Simulation summary

monoclinic HfO2 (space group P21/c), interstitial B, net spin 1 μB at charge +2 and 0 μB at charge +1, in a metastable form at charge +1; HISS (remark: one charge is never the lowest (negative U); the host also self-traps holes; such values missed their lab check); vertical transition energy for radiative hole capture, initial charge state +1 2.68 eV; vertical optical ionization energy, hole to the valence band, initial charge state +2 5.90 eV